CaMg2O8P2 in R3m, No. 160 | PBEsol | energy of formation -2.66 eV/atom